Simulation summary

a-SiCN:H with 21 at.% H (modeled as Si46N32C26H28), one triplet O2 molecule, lowest-energy solute site in one amorphous cell, centred 2.13 Å from the nearest atom of the solute-free host, minimum solute–host separation r(O–H) = 2.39 Å by PBE0-D3(BJ) on r2SCAN+rVV10 geometries (remark: not checked against measurements; the glass is a bond-switching model; bonds of the glass change; the search can miss sites where the gas takes an electron or reacts; for the intact gas, which may also react with the glass) => E(host + dissolved gas) − E(host) − E(free gas) -0.13 eV
the gas-phase ion-pair formation e⁻ + RuMe2 → RuMe⁺ + CH3⁻ + e⁻ by r2SCAN-D4//ωB97X-D3(BJ) (remark: not checked against measurements; a ground state's spin is unsure) => thermochemical threshold at 0 K 9.89 eV
gaseous MnH(CO)4, name: tetracarbonylhydridomanganese by r2SCAN-D4//ωB97X-D3(BJ) (remark: not checked against measurements; a ground state's spin is unsure) => first adiabatic ionization energy 8.84 eV
CPbTi2 MAX phase, at the r2SCAN equilibrium geometry by HSE06 + Boltzmann transport with a constant mean free path (remark: the same calculation in r2SCAN missed its lab check; so anisotropic that a polycrystal's value can lie far from the mean) => apparent carrier density 1/(e·abs(⟨R_H⟩)) at 295 K 2.67 ×10²² cm⁻³, μ_H/λ at 295 K (mean free path λ in nm) 1.85 cm2/V·s